DFT results

compound & space group & functional & result \\
\hline
LuAgS2 & I41md & HSE & computed direct band gap 3.20 eV \\
Ba2P2TeS5 & P-1, #2 & HSE & computed direct band gap 2.82 eV \\
Co2As3P3 & R-3, #148 & r²SCAN & computed direct band gap 0.34 eV \\
CaMnNH & R-3m, #166 & r2SCAN+rVV10 & computed direct band gap 1.57 eV \\
Cs2NaLuCl6 double perovskite & Fm-3m & r2SCAN0 & computed direct band gap 8.00 eV; theoretical density 3.71 g/cm^3; ΔE vs. competing phases -29 meV per atom \\
AgCoS2 & R3m, #160 & HSE & computed direct band gap 2.15 eV \\
NaLu2NbO6 & P21, #4 & HSE & computed direct band gap 5.58 eV; theoretical density 7.51 g/cm^3 \\
Rb2Mn3Se4 & Ibam, #72 & HSE & computed direct band gap 3.33 eV \\